{"compound": "PdCu4In", "space_group": "F-43m", "system": "Sn substituting for In, 1 in 4", "method": "HSE06", "substitution energy [eV]": 0.27}
{"compound": "intermetallic Ir₂Pt", "space_group": "P-3m1", "system": "Pd_Pt center, 1 in 9", "method": "HSE06", "substitution energy [eV]": 0.06}
{"compound": "lead tin sulfide Pb₇SnS₈", "space_group": "I4/mmm", "system": "In_Pb center (site 1 of 2), 1 in 14", "method": "PET-OMAD-S (machine-learned potential)", "substitution energy [eV]": 0.32}
{"compound": "BaBiO3", "space_group": "P-1", "system": "Te substituting for Bi (site 2 of 2), 1 in 6", "method": "vdW-DF2", "remark": "doubtful: it includes the strain energy of another functional's geometry", "substitution energy [eV]": -0.89}
{"compound": "ordered Ga₀.₂₅Al₀.₇₅N", "space_group": "P-4m2", "system": "Zn_Al center (site 2 of 2), 1 in 24", "method": "r²SCAN+D3(BJ)", "remark": "doubtful: it includes the strain energy of another functional's geometry", "substitution energy [eV]": 4.83}
{"compound": "GaAlP2", "space_group": "C2", "system": "In substituting for Ga (site 3 of 3), 1 in 9", "method": "r2SCAN", "substitution energy [eV]": 0.45}
{"compound": "intermetallic La₂CuGa₄Al₃", "space_group": "C222", "system": "Ni_Al center (5-fold site), 1 in 9", "method": "r2SCAN", "substitution energy [eV]": -0.77}
{"compound": "ordered Cd₀.₅Zn₀.₅Se₀.₇₅Te₀.₂₅", "space_group": "C2", "system": "I_Te center, 1 in 4", "method": "r2SCAN", "substitution energy [eV]": 1.07}
{"compound": "InSnBi", "space_group": "F-43m", "system": "Mg substituting for In, 1 in 8", "method": "PBEsol", "substitution energy [eV]": -0.09}
{"compound": "titanium iridium germanide Ti₃Ir₂Ge₃", "space_group": "P-62m", "system": "Si_Ge center, 1 in 9", "method": "r²SCAN+D3(BJ)", "substitution energy [eV]": -0.23}
{"compound": "iron nickel sulfide FeNi₂S₄", "space_group": "I4₁/amd", "system": "Ge_Ni center, 1 in 8", "method": "PBEsol", "substitution energy [eV]": 0.90}
{"compound": "zirconium vanadium boride ZrV₂B₂", "space_group": "I4/mmm", "system": "Mo_V center, 1 in 10", "method": "N12", "substitution energy [eV]": 0.15}
{"compound": "magnesium antimonide Mg₁₅Sb", "space_group": "P-6m2", "system": "Cu_Mg center (site 2 of 5), 1 in 45", "method": "mBEEF", "remark": "doubtful: it includes the strain energy of another functional's geometry", "substitution energy [eV]": 0.08}
{"compound": "calcium rhodium gallium silicide CaRh₂GaSi", "space_group": "P4/nmm", "system": "Cu_Ga center, 1 in 6", "method": "r2SCAN", "substitution energy [eV]": 1.06}
{"compound": "manganese nickel oxide Mn₂NiO₈", "system": "Fe_Mn center in a sheet, 1 in 6", "method": "GAM", "remark": "doubtful: it includes the strain energy of another functional's geometry", "substitution energy [eV]": 2.75}
{"compound": "LaMn₂BSi₂", "space_group": "P4/mmm", "system": "C_B center, 1 in 4", "method": "SevenNet-l3i5 (machine-learned potential)", "substitution energy [eV]": 0.27}
{"compound": "ordered Ta₁.₆Nb₀.₄C", "space_group": "P-1", "system": "Hf_Ta center (site 1 of 4), 1 in 16", "method": "HSE06", "substitution energy [eV]": 0.04}
{"compound": "PdAsO₄", "space_group": "I4₁md", "system": "Pb_As center, 1 in 6", "method": "PBEsol", "substitution energy [eV]": 1.22}
{"compound": "scandium selenide ScSe", "space_group": "P6₃/mmc", "system": "I_Se center (site 1 of 2), 1 in 16", "method": "r²SCAN+SOC", "remark": "doubtful: it includes the strain energy of another functional's geometry", "substitution energy [eV]": 2.88}
{"compound": "Hf4RhAu", "space_group": "P4/mmm", "system": "Ti substituting for Hf (13-fold site), 1 in 16", "method": "PET-OMat-S (machine-learned potential)", "substitution energy [eV]": 0.23}
{"compound": "intermetallic Ti₂Mo₂Ru", "space_group": "I4/mmm", "system": "Zr_Ti center, 1 in 10", "method": "r2SCAN", "substitution energy [eV]": 0.49}
{"compound": "Rb₃WO₃F₃", "space_group": "R3", "system": "As_O center, 1 in 9", "method": "HSE06", "substitution energy [eV]": 5.38}
{"compound": "hafnium platinum silicide HfPtSi", "space_group": "Pnma", "system": "As_Si center, 1 in 8", "method": "LDA", "remark": "doubtful: it includes the strain energy of another functional's geometry", "substitution energy [eV]": 0.82}
{"compound": "NaAlSi", "space_group": "P4/nmm", "system": "Zn substituting for Si, 1 in 8", "method": "LDA", "substitution energy [eV]": 0.65}